First-principles data

DD-RSH-CAM run on CsRbAg2Se2 in P4mm, on the lattice of CsRbNa2Se2 finished: computed band gap = 2.1 eV
PBEsol+DMFT run on Nb3Rh in Pm-3n finished: computed band gap = 0.0 eV; vs observed: band gap 0 eV (A15, a metal, no gap)
LDA run on AuAlSe2 in R-3m finished: computed band gap = 0.9 eV
r2SCAN+D3(BJ) run on orthorhombic antimony selenide in #62, under biaxial strain of -3% in the (010) plane finished: computed band gap = 0.9 eV; vs observed: unstrained Sb2Se3 (orthorhombic, Pnma): band gap 1.2 eV